According to PBEsol+D3(BJ), RbKH2Cl4 in I422 (remark: doubtful: it includes the strain energy of another functional's geometry) has a formation energy from the elements of -1.42 eV atom⁻¹.
At the optB86b-vdW level, AuPtCa2 in Amm2, no. 38 (remark: doubtful: it includes the strain energy of another functional's geometry) shows a formation energy from the elements of -0.88 eV atom⁻¹.
At the r2SCAN meta-GGA level, Sn2In4SeS in I-4, no. 82 shows a formation energy from the elements of -0.31 eV atom⁻¹.
According to r2SCAN meta-GGA, Cd4K2RbCsAs4 in C2/m, no. 12 has a formation energy from the elements of -0.53 eV atom⁻¹.
According to optB88-vdW, NbTaAs2P2 in P-1, no. 2 (remark: doubtful: it includes the strain energy of another functional's geometry) has a formation energy from the elements of -0.57 eV atom⁻¹.
According to PET-MAD-S 1.6 (machine-learned potential), SnAg2STe2 in P3m1, no. 156 has a formation energy from the elements of -0.14 eV atom⁻¹.
According to SCAN+rVV10, HfSnSe2Te2 in P-3m1 has a formation energy from the elements of -0.71 eV atom⁻¹.
At the SevenNet-l3i5 (machine-learned potential) level, RhIr5 in P4/mmm, no. 123 shows a formation energy from the elements of -0.01 eV atom⁻¹.
According to r2SCAN meta-GGA, CdMg3Ti8 in C2/m, no. 12 has a formation energy from the elements of -0.02 eV atom⁻¹.
According to DFT (PBEsol), MnMg4Se2Te3 in Imm2, no. 44 (remark: not the ground state) has a formation energy from the elements of -0.78 eV atom⁻¹.
At the HSE06 hybrid DFT level, Cu2AuBiSe4 in I-42m shows a formation energy from the elements of -0.14 eV atom⁻¹.
According to mBEEF, InLaS2 in P63/mmc, no. 194 (remark: doubtful: it includes the strain energy of another functional's geometry) has a formation energy from the elements of -1.58 eV atom⁻¹.
At the SOGGA level, BiFrF6 in R-3, no. 148 shows a formation energy from the elements of -2.21 eV atom⁻¹.
At the PET-OMat-S (machine-learned potential) level, Cd3S2Se in R3m, no. 160 shows a formation energy from the elements of -0.63 eV atom⁻¹.
According to PET-MAD-S 1.6 (machine-learned potential), In2SnBi2 in C2/m (remark: doubtful: it relaxed to a cell whose proportions differ from the given one's by over 8%) has a formation energy from the elements of 0.11 eV atom⁻¹.
According to r2SCAN meta-GGA, Zn3CdBe2Se6 in P3m1, no. 156 has a formation energy from the elements of -0.80 eV atom⁻¹.